Simulation summary

When F5K5O6Ti3 (P21/m, monoclinic) is calculated with r2SCAN, the electronic permittivity is 3.02.

When AgNbRb2Te4 (Fddd, orthorhombic) is calculated with r2SCAN, the electronic permittivity is 5.95.

We ran r2SCAN on CuSeCN (P63mc) and found that its electronic permittivity is 4.62.

When KLi3Se2 (P-3m1, trigonal) is calculated with r2SCAN, the electronic permittivity is 4.01.